According to DFT (r2SCAN), hexagonal NiTb2Si3 in P6/mmm has a ρ_calc of 6.90 g/cm3, an energy above the convex hull of competing phases of -21 meV atom⁻¹ and a density of states at the Fermi level of 0.38 per eV per atom. According to DFT (r2SCAN), tetragonal Au5Sc4Ca in P4/mmm has a ρ_calc of 9.94 g/cm3, an energy above the convex hull of competing phases of 8 meV atom⁻¹, an energy of cohesion of 4.38 eV atom⁻¹ and a density of states at the Fermi level of 0.56 per eV per atom. At the DFT (r2SCAN) level, tetragonal RuLaGe3 in I4mm shows a ρ_calc of 7.63 g/cm3, an energy above the convex hull of competing phases of -41 meV atom⁻¹, an energy of cohesion of 5.03 eV atom⁻¹ and a density of states at the Fermi level of 0.39 per eV per atom. At the DFT (r2SCAN) level, orthorhombic TiGeSi in Cmcm shows a ρ_calc of 5.42 g/cm3, an energy above the convex hull of competing phases of 55 meV atom⁻¹, an energy of cohesion of 4.88 eV atom⁻¹ and a density of states at the Fermi level of 0.23 per eV per atom. At the r2SCAN+rVV10 level, tetragonal Au4RbSb4 in P42/nmc shows a ρ_calc of 9.73 g/cm3, an energy above the convex hull of competing phases of 60 meV atom⁻¹, an energy of cohesion of 3.13 eV atom⁻¹ and a density of states at the Fermi level of 0.23 per eV per atom. At the vdW-DF3-opt2 level, orthorhombic CuAsTe in Pnma shows a ρ_calc of 5.92 g/cm3, an energy above the convex hull of competing phases of 20 meV atom⁻¹ and a density of states at the Fermi level of 0.21 per eV per atom. At the r2SCAN+rVV10 level, monoclinic Hf3NaS6 in C2/m shows a ρ_calc of 5.50 g/cm3, an energy above the convex hull of competing phases of -7 meV atom⁻¹, an energy of cohesion of 5.76 eV atom⁻¹ and a density of states at the Fermi level of 0.31 per eV per atom. At the DFT (r2SCAN) level, tetragonal Co2Y3B2N3 in I4/mmm shows a ρ_calc of 6.26 g/cm3, an energy above the convex hull of competing phases of -3 meV atom⁻¹, an energy of cohesion of 6.17 eV atom⁻¹ and a density of states at the Fermi level of 0.20 per eV per atom. According to DFT (r2SCAN), tetragonal Ni2CaGeAs in I4mm has a ρ_calc of 6.24 g/cm3, an energy above the convex hull of competing phases of 12 meV atom⁻¹, an energy of cohesion of 4.28 eV atom⁻¹ and a density of states at the Fermi level of 0.61 per eV per atom. At the r2SCAN+D4 level, rhombohedral AlGeSe3 in R-3 shows a ρ_calc of 4.80 g/cm3 and an energy above the convex hull of competing phases of 6 meV atom⁻¹. At the DFT (r2SCAN) level, Ga2AlAsTe3 in Cm shows a ρ_calc of 5.11 g/cm3, an energy above the convex hull of competing phases of 30 meV atom⁻¹ and an energy of cohesion of 3.15 eV atom⁻¹. According to r2SCAN+rVV10, orthorhombic GaBaF5 in P212121 has a ρ_calc of 5.29 g/cm3, an energy above the convex hull of competing phases of -86 meV atom⁻¹ and an energy of cohesion of 4.96 eV atom⁻¹. At the DFT (r2SCAN) level, CaGdAlO4 in Aem2 shows a ρ_calc of 6.01 g/cm3, an energy above the convex hull of competing phases of 5 meV atom⁻¹ and an energy of cohesion of 6.48 eV atom⁻¹. At the r2SCAN+rVV10 level, monoclinic BiTl2SbTe4 in P2/m shows a ρ_calc of 7.63 g/cm3, an energy above the convex hull of competing phases of 2 meV atom⁻¹ and an energy of cohesion of 2.80 eV atom⁻¹. At the DFT (r2SCAN) level, rhombohedral ZnFe4 in R-3m shows a ρ_calc of 7.97 g/cm3, an energy above the convex hull of competing phases of 35 meV atom⁻¹, an energy of cohesion of 4.00 eV atom⁻¹ and a density of states at the Fermi level of 0.49 per eV per atom. According to DFT (r2SCAN), tetragonal Al4Ni15Nb in P4/mmm has a ρ_calc of 8.04 g/cm3, an energy above the convex hull of competing phases of 1 meV atom⁻¹, an energy of cohesion of 4.93 eV atom⁻¹ and a density of states at the Fermi level of 0.47 per eV per atom.